According to PBEsol on HSE06 geometries, the point defect $\mathrm{Y_{Ti}}$ in rutile titanium(IV) oxide (charge 0, spin 1/2, about C1 symmetry, nucleus: O with 3 Ti at 1.94 to 2.00 Å, 2.76 Å from the atom with the most spin) has a ¹⁷O isotropic hyperfine coupling constant of -2.89 MHz, a ¹⁷O anisotropic HFCC A$_{aniso}$ (A∥ = A$_{iso}$ + 2A_aniso) of -4.79 MHz and a N↑ − N↓ in the atom's Voronoi cell of 0.029 electrons.
At the DFT-HSE06 level, the $\mathrm{Ca_{Ga}}$-$\mathrm{V_{O}}$ complex in monoclinic gallium sesquioxide (charge +3, spin 1, on the Ga site with 4 O at a mean 1.84 Å and the O site with 3 Ga at a mean 1.91 Å, about C1 symmetry, nucleus: O with 2 Ga at 1.91 to 2.07 Å and 1 Ca at 2.37 Å, with the most spin, mean of 2 alike) shows a ¹⁷O isotropic hyperfine coupling constant of -28.7 MHz, a ¹⁷O anisotropic HFCC A$_{aniso}$ (A∥ = A$_{iso}$ + 2A_aniso) of -62.9 MHz, a ¹⁷O quadrupole coupling constant of -12.5 MHz, an asymmetry parameter η of 0.42, a N↑ − N↓ in the atom's Voronoi cell of 0.833 electrons and a s-projected spin magnetization within the atom's PAW sphere of 0.013 electrons.
According to r2SCAN on HSE06 geometries, the $\mathrm{Al_{Zr}}$-$\mathrm{Ge_{Zr}}$ complex in monoclinic zirconium(IV) oxide (charge 0, spin 1/2, about C1 symmetry, nucleus: O with 1 Al at 1.88 Å and 2 Zr at 2.02 to 2.15 Å, 2.61 Å from the atom with the most spin) (remark: a lower, rearranged state exists; in a test radical the isotropic part was over 25% off the all-electron value) has a ¹⁷O isotropic hyperfine coupling constant of -3.04 MHz and a ¹⁷O anisotropic HFCC A$_{aniso}$ (A∥ = A$_{iso}$ + 2A_aniso) of -3.98 MHz.
At the r2SCAN on HSE06 geometries level, Hf on Y's site next to N on O's site in cubic Y2O3 (Ia-3) (charge +1, spin 1/2, on the Y site with 6 O at a mean 2.28 Å, about C1 symmetry, nucleus: O with 4 Y at 2.24 to 2.32 Å, 3.04 Å from the atom with the most spin) (remark: in a test radical the isotropic part was over 25% off the all-electron value) shows a ¹⁷O isotropic hyperfine coupling constant of -2.90 MHz and a ¹⁷O anisotropic HFCC A$_{aniso}$ (A∥ = A$_{iso}$ + 2A_aniso) of -2.55 MHz.